DFT results

compound & space group & system & functional & remark & result \\
\hline
Nb$_5$B$_6$ & Cmmm, orthorhombic & a < b setting & TASK & not checked against measurements & ballistic conductance per area (across the (001) plane) 0.561 ×10¹⁵ S/m²; ballistic conductance per area (across the (100) plane) 0.625 ×10¹⁵ S/m²; ballistic conductance per area (across the (010) plane) 0.582 ×10¹⁵ S/m²; ballistic conductance per area (across the (110) plane) 0.626 ×10¹⁵ S/m²; ballistic conductance per area (across the (101) plane) 0.580 ×10¹⁵ S/m²; ballistic conductance per area (across the (011) plane) 0.561 ×10¹⁵ S/m² \\
Co$_2$MoB$_4$ & Immm, orthorhombic & - & LAK & not checked against measurements & ballistic conductance per area (across the (001) plane) 0.390 ×10¹⁵ S/m²; ballistic conductance per area (across the (100) plane) 0.505 ×10¹⁵ S/m²; ballistic conductance per area (across the (010) plane) 0.602 ×10¹⁵ S/m²; ballistic conductance per area (across the (110) plane) 0.578 ×10¹⁵ S/m²; ballistic conductance per area (across the (101) plane) 0.502 ×10¹⁵ S/m²; ballistic conductance per area (across the (011) plane) 0.591 ×10¹⁵ S/m² \\
Rh$_4$La$_3$Ge$_4$ & Immm, orthorhombic & r2SCAN-relaxed structure, a < b < c & PBEsol & - & ballistic conductance per area (across the (111) plane) 0.373 ×10¹⁵ S/m² \\
Sn$_4$Ni$_3$ & C2/m, monoclinic & - & r2SCAN & not checked against measurements & ballistic conductance per area (across the (001) plane) 0.490 ×10¹⁵ S/m²; ballistic conductance per area (across the (100) plane) 0.414 ×10¹⁵ S/m²; ballistic conductance per area (across the (010) plane) 0.627 ×10¹⁵ S/m²; ballistic conductance per area (across the (110) plane) 0.608 ×10¹⁵ S/m²; ballistic conductance per area (across the (101) plane) 0.432 ×10¹⁵ S/m²; ballistic conductance per area (across the (011) plane) 0.607 ×10¹⁵ S/m² \\
YCoSi2 & Cmcm & - & PBEsol & not checked against measurements & ballistic conductance per area (across the (111) plane) 0.705 ×10¹⁵ S/m²; ballistic conductance per area (mean over all planes) 0.605 ×10¹⁵ S/m² \\
Pd$_2$Lu$_7$Te$_2$ & Imm2, orthorhombic & r2SCAN cell and atomic positions, with b > c > a & r2SCAN & - & ballistic conductance per area (across the (001) plane) 0.134 ×10¹⁵ S/m²; ballistic conductance per area (across the (100) plane) 0.458 ×10¹⁵ S/m²; ballistic conductance per area (across the (010) plane) 0.107 ×10¹⁵ S/m²; ballistic conductance per area (across the (110) plane) 0.444 ×10¹⁵ S/m²; ballistic conductance per area (across the (101) plane) 0.426 ×10¹⁵ S/m²; ballistic conductance per area (across the (011) plane) 0.131 ×10¹⁵ S/m² \\
InPd$_2$ & Pnma, orthorhombic & - & LAK & not checked against measurements & ballistic conductance per area (across the (111) plane) 0.605 ×10¹⁵ S/m²; ballistic conductance per area (mean over all planes) 0.595 ×10¹⁵ S/m² \\